Calculated properties

Within PBE, Cd1 O1 (space group Fm-3m) is found to have a density of states within about 0.2 eV of the Fermi level of 0.038 states/eV per atom.
Within PBEsol, a (10-10) surface slab of Cr1 Te1 (t ≈ 10 Å, outermost Te atoms replaced with S) is found to have a density of states within about 0.2 eV of the Fermi level of 0.642 states/eV per atom, a spin polarisation near the Fermi level of 34.46 % and a largest spin moment on one atom of 3.477 μB.
Within LDA, a (111)-oriented Au surface (space group Fm-3m) (16.8 Å thick film) is found to have a density of states within about 0.2 eV of the Fermi level of 0.312 states/eV per atom.
Within PBEsol, C3 Ta2 Ti1 (space group P-3m1) is found to have a density of states within about 0.2 eV of the Fermi level of 0.315 states/eV per atom.
The (111) surface of fcc Ir (space group Fm-3m) (8.9 Å film) was studied in BLYP, where its density of states within about 0.2 eV of the Fermi level equals 1.086 states/eV per atom.
a (001)-oriented C1 Hf2 N2 Ti1 surface (space group I4/mmm) (13.7 Å thick film) was studied in PBE, where its density of states within about 0.2 eV of the Fermi level equals 0.293 states/eV per atom.
Within PBEsol, a (100) surface slab of Ag1 Cu1 In4 (t ≈ 10 Å, outermost In atoms replaced with Al) is found to have a density of states within about 0.2 eV of the Fermi level of 0.310 states/eV per atom.
a (101)-oriented L10 CoPt surface (space group P4/mmm) (10.9 Å thick film) was studied in WC, where its density of states within about 0.2 eV of the Fermi level equals 1.207 states/eV per atom, its spin polarisation near the Fermi level equals -65.82 % and its largest spin moment on one atom equals 1.988 μB.
Within PBEsol, Al7 Ni1 (space group P-6m2) is found to have a density of states within about 0.2 eV of the Fermi level of 0.396 states/eV per atom.
Within vdW-DF-cx, a (001)-oriented MoSi2-type Au2Al surface (space group I4/mmm) (17.5 Å thick film) is found to have a density of states within about 0.2 eV of the Fermi level of 0.255 states/eV per atom.
a (110)-oriented Ni1 W1 surface (space group P4/mmm) (11.2 Å thick film) was studied in WC (remark: doubtful), where its density of states within about 0.2 eV of the Fermi level equals 0.913 states/eV per atom.
The (001) surface of MoTe2 (space group Pa-3) (6.8 Å film) was studied in PBE (remark: doubtful: the cells may differ in a second way, such as a distortion that only some of them made, so their differences needn't come from the stated change), where its density of states within about 0.2 eV of the Fermi level equals 0.240 states/eV per atom.
a (11-20)-oriented Bi2 Lu1 Pt2 Sc1 surface (space group R3m) (7.0 Å thick film) was studied in r2SCAN (remark: doubtful), where its density of states within about 0.2 eV of the Fermi level equals 0.195 states/eV per atom.
Within LDA, a (0001) surface slab of Al1 Zr3 (thickness ≈ 10 Å) is found to have a density of states within about 0.2 eV of the Fermi level of 1.518 states/eV per atom.
Within rev-vdW-DF2, Hf1 N2 Zr1 (space group Pmmn) is found to have a density of states within about 0.2 eV of the Fermi level of 0.236 states/eV per atom.
Within PBEsol, a (001) surface slab of Mn1 Se1 (t ≈ 8 Å, outermost Mn atoms replaced with Zn) is found to have a density of states within about 0.2 eV of the Fermi level of 0.372 states/eV per atom, a spin polarisation near the Fermi level of 35.23 % and a largest spin moment on one atom of 3.993 μB.
CaCuP (space group P63/mmc) was studied in PBEsol, where its density of states within about 0.2 eV of the Fermi level equals 0.166 states/eV per atom.
The (110) surface of TiRu2Cu (space group P4/mmm) (4.3 Å film) was studied in LDA, where its density of states within about 0.2 eV of the Fermi level equals 0.935 states/eV per atom.
Within LDA, a (001) surface slab of Sn (thickness ≈ 9 Å) is found to have a density of states within about 0.2 eV of the Fermi level of 0.538 states/eV per atom.
CoNiB2 (space group Pmn21) was studied in PBEsol, where its density of states within about 0.2 eV of the Fermi level equals 0.453 states/eV per atom, its shear modulus (Hill average) equals 139.6 GPa and its Young's modulus (Hill average) equals 363.2 GPa.
Within LDA, a (110)-oriented Ni1 Pt1 Si1 surface (space group F-43m) (7.7 Å thick film) is found to have a density of states within about 0.2 eV of the Fermi level of 0.527 states/eV per atom.
a (110)-oriented Ag5 Cd1 Mg4 surface (space group P4/mmm) (7.1 Å thick film) was studied in r²SCAN+rVV10, where its density of states within about 0.2 eV of the Fermi level equals 0.342 states/eV per atom.
Within PBE+D3(BJ), a nanosheet of Mo1 Se4 Ta1 (space group Cm) (2-layer) is found to have a density of states within about 0.2 eV of the Fermi level of 0.595 states/eV per atom.
face-centered cubic Hf was studied in PBE, where its density of states within about 0.2 eV of the Fermi level equals 1.413 states/eV per atom and its mean Fermi velocity equals 4.771 10⁵ m/s.